- short-circuited W(110)/Pca2_1-Hf0.5Zr0.5O2(001)/W(110) heterostructure, 8 cation planes, ordered cation sublattice, film's in-plane lattice imposed on bcc W, abrupt monodomain model, top interface with La on all outermost cation sites and a deficit of 1/2 O per such site, P (from cubic fluorite) pointing away from the bottom interface: r2SCAN+rVV10 (remark: not checked against measurements) Φn(top interface) − Φn(stoichiometric top interface) -0.37 eV
- short-circuited Mo(110)/Pca2_1-Hf0.5Zr0.5O2(001)/Mo(110) heterostructure, 8 cation planes thick, ordered alloy, bcc Mo strained to fit the film, abrupt single-domain model, polarization counted from cubic fluorite, with 1 O removed for each outermost cation at its top interface, polarized toward the top interface: LDA on r2SCAN+rVV10 geometries (remark: not checked against measurements) Φn(top interface) − Φn(stoichiometric top interface) -0.79 eV
- T-phase (P4mm) PbTiO3 (001) layer between two grounded Pt (001) contacts, 17 cation planes thick, ending in TiO2, fcc Pt strained to fit the film, abrupt single-domain model, with Hf in place of all the outermost cations at its top interface, polarized away from the top interface: RPBE on r2SCAN+rVV10 geometries (remark: not checked against measurements) Φn(top interface) − Φn(stoichiometric top interface) -0.21 eV
- ferroelectric Pca2_1 Hf0.5Zr0.5O2(001) film sandwiched between Ti-terminated TiN(111) electrodes under short-circuit conditions, ordered-alloy film of 8 cation layers, rocksalt TiN strained to the film lattice, monodomain with sharp interfaces, P relative to cubic fluorite, 1/2 O added per outermost cation at the top interface, P directed toward the top electrode: PBEsol on r2SCAN+rVV10 geometries (remark: not checked against measurements; the reference film became distorted at an interface) Φn(top interface) − Φn(stoichiometric top interface) -0.05 eV